First-principles data

We ran MS2 on rhombohedral SrLu2HfO6 (space group R-3) and found that its computed smallest direct gap is 4.247 eV.